Within r2SCAN+rVV10, a top Hf atom (originally bonded to 4 O and 3 Cl) carrying 2 HCOO (the surface has 2 Cl fewer) on chlorinated monoclinic HfO2(-111), with 9.2 Cl per nm² (1.31 nm² cell) (remark: includes the strain of a crowded layer) is found to have an atoms-in-molecules (AIM) Bader charge of Hf of 2.62 e, a net Bader charge of all ligands of -1.45 e, a displacement of the Hf atom toward the vacuum of 2.51 angstrom, a d_min(Hf–surface) of 2.06 angstrom and a number of bonds still linking the Hf atom to the surface of 3.